## tetragonal Au2CaSi2 (I4/mmm), after r2SCAN structural relaxation
HSE06 + Boltzmann transport with a constant mean free path results
remark: the same calculation in r2SCAN missed its lab check
ordinary R_H (B ∥ a, B → 0, 295 K): -0.301 ×10⁻¹⁰ m³/C
weak-field ordinary Hall constant at 295 K for a c-axis field (positive if hole-like): -0.392 ×10⁻¹⁰ m³/C
ordinary R_H at 295 K (low-field limit, directional average, negative if electron-like): -0.331 ×10⁻¹⁰ m³/C

## hexagonal Pb3InZr5 (P63/mcm), after r2SCAN structural relaxation
r2SCAN + Boltzmann transport with a constant relaxation time results
remark: this method missed its lab check on Hall coefficients for a constant mean free path; so anisotropic that a polycrystal's value can lie far from the mean
ordinary R_H (B ∥ a, B → 0, 295 K): -2.27 ×10⁻¹⁰ m³/C
weak-field ordinary Hall constant at 295 K for a c-axis field (positive if hole-like): -0.660 ×10⁻¹⁰ m³/C
ordinary R_H at 295 K (low-field limit, directional average, negative if electron-like): -1.74 ×10⁻¹⁰ m³/C

## tetragonal Pb2Mg2Ba (P4/nmm), after r2SCAN structural relaxation
HSE06 + Boltzmann transport with a constant relaxation time results
remark: the same calculation in r2SCAN missed its lab check on Hall coefficients for a constant mean free path; the mean Hall coefficient's sign depends on the scattering that is assumed; so anisotropic that a polycrystal's value can lie far from the mean; numerically unsure, as it hardly conducts in one direction
ordinary R_H (B ∥ a, B → 0, 295 K): -6.19 ×10⁻¹⁰ m³/C
weak-field ordinary Hall constant at 295 K for a c-axis field (positive if hole-like): 0.633 ×10⁻¹⁰ m³/C
ordinary R_H at 295 K (low-field limit, directional average, negative if electron-like): -3.92 ×10⁻¹⁰ m³/C

## tetragonal TiH2, after r2SCAN structural relaxation
HSE06 + Boltzmann transport with a constant mean free path results
remark: the same calculation in r2SCAN missed its lab check
ordinary R_H (B ∥ a, B → 0, 295 K): -1.03 ×10⁻¹⁰ m³/C
weak-field ordinary Hall constant at 295 K for a c-axis field (positive if hole-like): -7.56 ×10⁻¹⁰ m³/C
ordinary R_H at 295 K (low-field limit, directional average, negative if electron-like): -3.21 ×10⁻¹⁰ m³/C

## A15 Nb3Ga (Pm-3n), r2SCAN structure
r2SCAN + Boltzmann transport with a constant relaxation time results
remark: this method missed its lab check on Hall coefficients for a constant mean free path; the lattice has imaginary phonons at 295 K in one or more functionals; the mean Hall coefficient's sign depends on the scattering that is assumed
ordinary R_H (295 K, B → 0): 0.733 ×10⁻¹⁰ m³/C

## orthorhombic NiZrSb (Pnma), after r2SCAN structural relaxation, unit cell with b < a < c
PBEsol + Boltzmann transport with a constant mean free path results
remark: the same calculation in r2SCAN missed its lab check
ordinary R_H (B ∥ a, B → 0, 295 K): 5.45 ×10⁻¹⁰ m³/C
ordinary low-field Hall coefficient R_H for B ∥ b at 295 K (negative for electrons): 3.55 ×10⁻¹⁰ m³/C
weak-field ordinary Hall constant at 295 K for a c-axis field (positive if hole-like): 2.13 ×10⁻¹⁰ m³/C
ordinary R_H at 295 K (low-field limit, directional average, negative if electron-like): 3.71 ×10⁻¹⁰ m³/C

## tetragonal Ga3Rh (P42/mnm), after r2SCAN structural relaxation
LAK + Boltzmann transport with a constant relaxation time results
remark: the same calculation in r2SCAN missed its lab check on Hall coefficients for a constant mean free path; a component's sign depends on the scattering that is assumed
ordinary R_H (B ∥ a, B → 0, 295 K): 3.12 ×10⁻¹⁰ m³/C
weak-field ordinary Hall constant at 295 K for a c-axis field (positive if hole-like): -39.9 ×10⁻¹⁰ m³/C
ordinary R_H at 295 K (low-field limit, directional average, negative if electron-like): -11.2 ×10⁻¹⁰ m³/C

## tetragonal PtLaGe (I41md), after r2SCAN structural relaxation
r2SCAN + Boltzmann transport with a constant relaxation time results
remark: this method missed its lab check on Hall coefficients for a constant mean free path
ordinary R_H (B ∥ a, B → 0, 295 K): 4.73 ×10⁻¹⁰ m³/C
weak-field ordinary Hall constant at 295 K for a c-axis field (positive if hole-like): -0.066 ×10⁻¹⁰ m³/C
ordinary R_H at 295 K (low-field limit, directional average, negative if electron-like): 3.13 ×10⁻¹⁰ m³/C

## orthorhombic GaPtSc (Pnma), after r2SCAN structural relaxation, unit cell with b < a < c
r2SCAN + Boltzmann transport with a constant mean free path results
remark: this method missed its lab check; a component's sign depends on the scattering that is assumed; the bands' parts of the mean Hall coefficient nearly cancel, so unequal scattering could change even its sign; so anisotropic that a polycrystal's value can lie far from the mean
ordinary R_H (B ∥ a, B → 0, 295 K): 3.30 ×10⁻¹⁰ m³/C
ordinary low-field Hall coefficient R_H for B ∥ b at 295 K (negative for electrons): -0.177 ×10⁻¹⁰ m³/C
weak-field ordinary Hall constant at 295 K for a c-axis field (positive if hole-like): -0.766 ×10⁻¹⁰ m³/C
ordinary R_H at 295 K (low-field limit, directional average, negative if electron-like): 0.784 ×10⁻¹⁰ m³/C

## orthorhombic GaCu2Ca2 (Immm), relaxed using the r2SCAN functional, a the shortest axis and c the longest
r2SCAN + Boltzmann transport with a constant mean free path results
remark: this method missed its lab check; the mean Hall coefficient's sign depends on the scattering that is assumed; so anisotropic that a polycrystal's value can lie far from the mean
ordinary R_H (B ∥ a, B → 0, 295 K): -2.97 ×10⁻¹⁰ m³/C
ordinary low-field Hall coefficient R_H for B ∥ b at 295 K (negative for electrons): 2.88 ×10⁻¹⁰ m³/C
weak-field ordinary Hall constant at 295 K for a c-axis field (positive if hole-like): 3.43 ×10⁻¹⁰ m³/C
ordinary R_H at 295 K (low-field limit, directional average, negative if electron-like): 1.11 ×10⁻¹⁰ m³/C

## tetragonal Zn2CaSi2 (I4/mmm), after r2SCAN structural relaxation
LAK + Boltzmann transport with a constant relaxation time results
remark: the same calculation in r2SCAN missed its lab check on Hall coefficients for a constant mean free path; a component's sign depends on the scattering that is assumed
ordinary R_H (B ∥ a, B → 0, 295 K): 7.42 ×10⁻¹⁰ m³/C
weak-field ordinary Hall constant at 295 K for a c-axis field (positive if hole-like): 1.86 ×10⁻¹⁰ m³/C
ordinary R_H at 295 K (low-field limit, directional average, negative if electron-like): 5.57 ×10⁻¹⁰ m³/C

## tetragonal PdHf2 (I4/mmm), after r2SCAN structural relaxation
HSE06 + Boltzmann transport with a constant relaxation time results
remark: the same calculation in r2SCAN missed its lab check on Hall coefficients for a constant mean free path
ordinary R_H (B ∥ a, B → 0, 295 K): 2.26 ×10⁻¹⁰ m³/C
weak-field ordinary Hall constant at 295 K for a c-axis field (positive if hole-like): -1.58 ×10⁻¹⁰ m³/C
ordinary R_H at 295 K (low-field limit, directional average, negative if electron-like): 0.981 ×10⁻¹⁰ m³/C

## cubic SnPd2Y (Fm-3m), after r2SCAN structural relaxation
HSE06 + Boltzmann transport with a constant relaxation time results
remark: the same calculation in r2SCAN missed its lab check on Hall coefficients for a constant mean free path; the lattice has imaginary phonons at 295 K in one or more functionals
ordinary R_H (295 K, B → 0): 3.46 ×10⁻¹⁰ m³/C

## hexagonal SnZnY (P63/mmc), after r2SCAN structural relaxation
LAK + Boltzmann transport with a constant mean free path results
remark: the same calculation in r2SCAN missed its lab check
ordinary R_H (B ∥ a, B → 0, 295 K): -23.1 ×10⁻¹⁰ m³/C
weak-field ordinary Hall constant at 295 K for a c-axis field (positive if hole-like): 2.76 ×10⁻¹⁰ m³/C
ordinary R_H at 295 K (low-field limit, directional average, negative if electron-like): -14.5 ×10⁻¹⁰ m³/C

## Sc2Rh5GaB2 (P4/mbm), r2SCAN structure
r2SCAN + Boltzmann transport with a constant mean free path results
remark: this method missed its lab check; so anisotropic that a polycrystal's value can lie far from the mean
ordinary R_H (B ∥ a, B → 0, 295 K): 13.6 ×10⁻¹⁰ m³/C
weak-field ordinary Hall constant at 295 K for a c-axis field (positive if hole-like): 12.7 ×10⁻¹⁰ m³/C
ordinary R_H at 295 K (low-field limit, directional average, negative if electron-like): 13.3 ×10⁻¹⁰ m³/C

## tetragonal YB2C2 (P4/mbm), after r2SCAN structural relaxation
r2SCAN + spin-orbit coupling + Boltzmann transport with a constant relaxation time results
remark: the same calculation in r2SCAN missed its lab check on Hall coefficients for a constant mean free path
ordinary R_H (B ∥ a, B → 0, 295 K): -2.43 ×10⁻¹⁰ m³/C
weak-field ordinary Hall constant at 295 K for a c-axis field (positive if hole-like): -2.95 ×10⁻¹⁰ m³/C
ordinary R_H at 295 K (low-field limit, directional average, negative if electron-like): -2.60 ×10⁻¹⁰ m³/C

## gamma-Nb4N3
r2SCAN + Boltzmann transport with electron-phonon scattering results
remark: this method missed its lab check on Hall coefficients for a constant mean free path; the phonons aren't converged
ordinary R_H (B ∥ a, B → 0, 295 K): 0.107 ×10⁻¹⁰ m³/C
weak-field ordinary Hall constant at 295 K for a c-axis field (positive if hole-like): 1.48 ×10⁻¹⁰ m³/C
ordinary R_H at 295 K (low-field limit, directional average, negative if electron-like): 0.564 ×10⁻¹⁰ m³/C
phonon-limited μ_H at 295 K (from directional averages): 1.6 cm²/Vs

## Hf2Ga3 (Fdd2), r2SCAN structure, axes c < a < b
LAK + Boltzmann transport with a constant relaxation time results
remark: the same calculation in r2SCAN missed its lab check on Hall coefficients for a constant mean free path
ordinary R_H (B ∥ a, B → 0, 295 K): 2.47 ×10⁻¹⁰ m³/C
ordinary low-field Hall coefficient R_H for B ∥ b at 295 K (negative for electrons): 0.827 ×10⁻¹⁰ m³/C
weak-field ordinary Hall constant at 295 K for a c-axis field (positive if hole-like): 5.62 ×10⁻¹⁰ m³/C
ordinary R_H at 295 K (low-field limit, directional average, negative if electron-like): 2.97 ×10⁻¹⁰ m³/C

## LaNiPO (P4/nmm), r2SCAN structure
r2SCAN + spin-orbit coupling + Boltzmann transport with a constant relaxation time results
remark: the same calculation in r2SCAN missed its lab check on Hall coefficients for a constant mean free path; a component's sign depends on the scattering that is assumed; so anisotropic that a polycrystal's value can lie far from the mean; numerically unsure, as it hardly conducts in one direction
ordinary R_H (B ∥ a, B → 0, 295 K): -4.76 ×10⁻¹⁰ m³/C
weak-field ordinary Hall constant at 295 K for a c-axis field (positive if hole-like): -1.15 ×10⁻¹⁰ m³/C
ordinary R_H at 295 K (low-field limit, directional average, negative if electron-like): -3.56 ×10⁻¹⁰ m³/C

## tetragonal Cu4CaP2 (P42/mnm), after r2SCAN structural relaxation
HSE06 + Boltzmann transport with a constant mean free path results
remark: the same calculation in r2SCAN missed its lab check; so anisotropic that a polycrystal's value can lie far from the mean
ordinary R_H (B ∥ a, B → 0, 295 K): 4.38 ×10⁻¹⁰ m³/C
weak-field ordinary Hall constant at 295 K for a c-axis field (positive if hole-like): -19.4 ×10⁻¹⁰ m³/C
ordinary R_H at 295 K (low-field limit, directional average, negative if electron-like): -3.55 ×10⁻¹⁰ m³/C

## orthorhombic Sn2Ga3Ni5 (Cmcm), crystal structure from r2SCAN, cell edges a, c, b in order of increasing length
LAK + Boltzmann transport with a constant relaxation time results
remark: the same calculation in r2SCAN missed its lab check on Hall coefficients for a constant mean free path; so anisotropic that a polycrystal's value can lie far from the mean
ordinary R_H (B ∥ a, B → 0, 295 K): 2.85 ×10⁻¹⁰ m³/C
ordinary low-field Hall coefficient R_H for B ∥ b at 295 K (negative for electrons): 0.544 ×10⁻¹⁰ m³/C
weak-field ordinary Hall constant at 295 K for a c-axis field (positive if hole-like): 1.26 ×10⁻¹⁰ m³/C
ordinary R_H at 295 K (low-field limit, directional average, negative if electron-like): 1.55 ×10⁻¹⁰ m³/C

## WNiP2 (P63/mmc), r2SCAN structure
r2SCAN + Boltzmann transport with a constant mean free path results
remark: this method missed its lab check; the bands' parts of the mean Hall coefficient nearly cancel, so unequal scattering could change even its sign
ordinary R_H (B ∥ a, B → 0, 295 K): 0.826 ×10⁻¹⁰ m³/C
weak-field ordinary Hall constant at 295 K for a c-axis field (positive if hole-like): -10.6 ×10⁻¹⁰ m³/C
ordinary R_H at 295 K (low-field limit, directional average, negative if electron-like): -2.98 ×10⁻¹⁰ m³/C

## orthorhombic PtMo (Pmma), lattice parameters b < a < c
PBEsol + Boltzmann transport with electron-phonon scattering results
remark: the same calculation in r2SCAN missed its lab check on Hall coefficients for a constant mean free path; so anisotropic that a polycrystal's value can lie far from the mean
ordinary R_H (B ∥ a, B → 0, 295 K): 4.87 ×10⁻¹⁰ m³/C
ordinary low-field Hall coefficient R_H for B ∥ b at 295 K (negative for electrons): 6.13 ×10⁻¹⁰ m³/C
weak-field ordinary Hall constant at 295 K for a c-axis field (positive if hole-like): 2.22 ×10⁻¹⁰ m³/C
ordinary R_H at 295 K (low-field limit, directional average, negative if electron-like): 4.41 ×10⁻¹⁰ m³/C
phonon-limited μ_H at 295 K (from directional averages): 21 cm²/Vs

## antifluorite Ir2P, after r2SCAN structural relaxation
r2SCAN + spin-orbit coupling + Boltzmann transport with a constant mean free path results
remark: the same calculation in r2SCAN missed its lab check; the lattice has imaginary phonons at 295 K in one or more functionals
ordinary R_H (295 K, B → 0): 2.33 ×10⁻¹⁰ m³/C